Q: What does hybrid DFT (HSE06) give for a Si_N center (next to 4 In and 2 Sc) in YSc2In3N6 in Pmmm (1 out of 24)?
A: The computed maximum gap around the Fermi energy is 0.343 eV, the computed HOMO-LUMO energy gap ΔEHL is 0.343 eV, the net spin magnetic moment per cell is 1 μB and the largest atomic spin magnetic moment is 0.347 μB.

Q: What does DFT (PBEsol) give for a (110)-oriented surface of Sr2OTe in Cmcm (12.2 Å thick)?
A: The IP is 4.37 eV.

Task: estimate the r2SCAN+rVV10 result for Hf2ZrS2Se4 in P3m1.
Answer: computed maximum gap around the Fermi energy 0.656 eV and computed HOMO-LUMO energy gap ΔEHL 0.656 eV

Task: estimate the hybrid DFT (HSE06) result for a neutral Ga vacancy (site 2 of 3) in InGa3Al2As6 in Pm (48-atom cell, from the pure elements) (remark: doubtful: it includes the strain energy of another functional's geometry).
Answer: formation energy E_f 4.51 eV